Sr2PdAuP2 in No. 187 was studied in DFT (r2SCAN), where its closest Au–P contact distance equals 2.44 angstrom, its closest Pd–P contact distance equals 2.44 angstrom and its closest Sr–Pd contact distance equals 3.23 angstrom.

C15H13NiS4 in No. 2 was studied in r2SCAN+rVV10, where its closest C–H contact distance equals 1.08 angstrom, its nearest-neighbour C–C distance equals 1.37 angstrom, its closest C–S contact distance equals 1.73 angstrom and its closest Ni–C contact distance equals 2.08 angstrom.

Within r2SCAN+U, BaNdMn2O6 in P4/mmm is found to have a closest Mn–O contact distance of 1.92 angstrom, a closest Nd–O contact distance of 2.63 angstrom and a closest Ba–O contact distance of 2.75 angstrom.

HfTaFeCo in No. 216 was studied in DFT (r2SCAN), where its closest Hf–Co contact distance equals 2.69 angstrom, its closest Hf–Fe contact distance equals 2.69 angstrom and its closest Ta–Fe contact distance equals 2.69 angstrom.

Within r2SCAN+rVV10, K3Ho3ZrS8 in R-3m is found to have a closest Zr–S contact distance of 2.60 angstrom, a closest Ho–S contact distance of 2.71 angstrom and a closest K–S contact distance of 3.15 angstrom.

Within DFT (r2SCAN), MgZrIrPt in No. 119 is found to have a closest Mg–Ir contact distance of 2.80 angstrom, a closest Mg–Pt contact distance of 2.80 angstrom and a closest Zr–Ir contact distance of 2.80 angstrom.

Within DFT (r2SCAN), Th6Mn23-type Yb6Fe23 is found to have a nearest-neighbour Fe–Fe distance of 2.46 angstrom and a closest Yb–Fe contact distance of 2.90 angstrom.

Within r2SCAN+rVV10, CsSb2 in C2/m is found to have a nearest-neighbour Sb–Sb distance of 2.91 angstrom and a closest Cs–Sb contact distance of 3.81 angstrom.

Within DFT (r2SCAN), Y5Rh2Ag in No. 140 is found to have a closest Y–Rh contact distance of 2.85 angstrom and a closest Y–Ag contact distance of 3.26 angstrom.

Within r2SCAN+U, Sr3CaMn2FeO10 in No. 107 is found to have a closest Mn–O contact distance of 1.86 angstrom, a closest Fe–O contact distance of 1.90 angstrom, a closest Sr–O contact distance of 2.38 angstrom and a closest Ca–O contact distance of 2.42 angstrom.

CoIr5Ga6 in No. 65 was studied in DFT (r2SCAN), where its closest Co–Ga contact distance equals 2.55 angstrom and its closest Ir–Ga contact distance equals 2.57 angstrom.

Ba2Y2O5 in No. 123 was studied in DFT (r2SCAN), where its closest Y–O contact distance equals 2.11 angstrom and its closest Ba–O contact distance equals 2.81 angstrom.

Within DFT (r2SCAN), TiMn6Ge6 in P6/mmm is found to have a closest Mn–Ge contact distance of 2.50 angstrom and a closest Ti–Ge contact distance of 2.67 angstrom.

Within DFT (r2SCAN), Sr2Pd3Sn5 in Ibam is found to have a closest Pd–Sn contact distance of 2.64 angstrom and a closest Sr–Sn contact distance of 3.28 angstrom.

Within r2SCAN+rVV10, Fr2TlYCl6 in No. 225 is found to have a closest Y–Cl contact distance of 2.62 angstrom, a closest Tl–Cl contact distance of 3.02 angstrom and a closest Fr–Cl contact distance of 3.99 angstrom.

Within r2SCAN+rVV10, Ag2SbAsTe4 in No. 10 is found to have a closest Ag–Te contact distance of 2.93 angstrom, a closest As–Te contact distance of 2.96 angstrom and a closest Sb–Te contact distance of 3.03 angstrom.

Within DFT (r2SCAN), Hf2TiNi4As4 in No. 6 is found to have a closest Ni–As contact distance of 2.34 angstrom, a closest Hf–As contact distance of 2.58 angstrom and a closest Ti–As contact distance of 2.65 angstrom.

Within DFT (r2SCAN), CaYPt2 in P4/mmm is found to have a closest Y–Pt contact distance of 2.95 angstrom and a closest Ca–Pt contact distance of 3.09 angstrom.

Within DFT (r2SCAN), Ca5Zn4Ga in P4/mmm is found to have a closest Ca–Ga contact distance of 3.15 angstrom and a closest Ca–Zn contact distance of 3.15 angstrom.

Within DFT (r2SCAN), Mg3HfFe8 in No. 160 is found to have a nearest-neighbour Fe–Fe distance of 2.46 angstrom, a closest Hf–Fe contact distance of 2.89 angstrom and a closest Mg–Fe contact distance of 2.89 angstrom.

Within r2SCAN+rVV10, GdInBr6 in C2 is found to have a closest In–Br contact distance of 2.69 angstrom and a closest Gd–Br contact distance of 2.83 angstrom.

Within DFT (r2SCAN), Fe2Pd8Sn in No. 12 is found to have a closest Fe–Pd contact distance of 2.60 angstrom and a closest Pd–Sn contact distance of 2.69 angstrom.

KPtPaTe3 in No. 63 was studied in r2SCAN+rVV10, where its closest Pt–Te contact distance equals 2.68 angstrom, its closest Pa–Te contact distance equals 2.99 angstrom and its closest K–Te contact distance equals 3.47 angstrom.

Within DFT (r2SCAN), MgTi2Se4 in No. 12 is found to have a closest Ti–Se contact distance of 2.55 angstrom and a closest Mg–Se contact distance of 2.70 angstrom.

CuSnF6 in No. 2 was studied in DFT (r2SCAN), where its closest Cu–F contact distance equals 1.93 angstrom and its closest Sn–F contact distance equals 1.94 angstrom.

Within DFT (r2SCAN), Ba4AgP in No. 123 is found to have a closest Ba–P contact distance of 3.35 angstrom and a closest Ba–Ag contact distance of 3.50 angstrom.

Ba2CoIrGa6 in No. 166 was studied in DFT (r2SCAN), where its closest Co–Ga contact distance equals 2.35 angstrom, its closest Ir–Ga contact distance equals 2.47 angstrom and its closest Ba–Ga contact distance equals 3.41 angstrom.

K2Cu2PuTe4 in No. 12 was studied in r2SCAN+rVV10, where its closest Cu–Te contact distance equals 2.64 angstrom, its closest Pu–Te contact distance equals 3.06 angstrom and its closest K–Te contact distance equals 3.49 angstrom.

Within DFT (r2SCAN), La2MgCu3 in No. 164 is found to have a closest Mg–Cu contact distance of 2.75 angstrom and a closest La–Cu contact distance of 2.97 angstrom.

K2CeAs2O6 in No. 164 was studied in DFT (r2SCAN), where its closest As–O contact distance equals 1.76 angstrom, its closest Ce–O contact distance equals 2.24 angstrom and its closest K–O contact distance equals 2.94 angstrom.

Y2Mg2Cu15 in No. 166 was studied in DFT (r2SCAN), where its nearest-neighbour Cu–Cu distance equals 2.46 angstrom, its closest Mg–Cu contact distance equals 2.59 angstrom and its closest Y–Cu contact distance equals 2.98 angstrom.

Within DFT (r2SCAN), Fe3Si in No. 139 is found to have a nearest-neighbour Fe–Fe distance of 2.51 angstrom and a closest Fe–Si contact distance of 2.51 angstrom.